Experiment gives NbP (I41md) a = 3.34, c = 11.408 Å (β). r2SCAN meta-GGA gives NbP (space group I41md) a unit cell dimension a of 3.336 Å and a c of 11.46 Å.
GGA-PBEsol predicts that As substituting for Te in zinc-blende CdTe (space group F-43m) (1 in 16) has a unit cell dimension a of 6.458 Å, a ⟨d⟩ from the doped site to its 4 NNs of 2.578 Å and a per-atom volume change ΔV/V0 of -1.563 %.
GGA-PBEsol predicts that CoNiGe2Si2 (space group R3m) has a unit cell dimension a of 3.880 Å and a c of 19.02 Å.
PBE+D3(BJ) gives NbWS3Te (space group P3m1) a unit cell dimension a of 3.228 Å and a c of 12.76 Å.
GGA-PBEsol gives HfZrSiGeO8 (space group I-4m2) a unit cell dimension a of 6.639 Å and a c of 6.110 Å.
GGA-PBE gives Ga substituting for Si in Cr3Si (space group Pm-3n) (12.5% Ga) a unit cell dimension a of 4.523 Å, a ⟨d⟩ from the doped site to its 12 NNs of 2.556 Å and a per-atom volume change ΔV/V0 of 0.665 %.
PBE+D3(BJ) predicts that Sb(W) in WMoS2Se2 (space group P-6m2) (1 in 4) has a unit cell dimension a of 3.303 Å, a c of 12.26 Å, a ⟨d⟩ from the doped site to its 6 NNs of 2.564 Å and a per-atom volume change ΔV/V0 of 4.143 %.
When WMn2Sn (Fm-3m) is measured, a = 6.317 Å (L21, 298 K). GGA-PBE predicts that the W-Mn-Sn compound WMn2Sn (space group Fm-3m) has a unit cell dimension a of 6.094 Å, a volumetric mass density of 12.10 g/cm³, a mean nearest-neighbor separation of 2.639 Å and a minimum atomic pair distance r_min of 2.639 Å.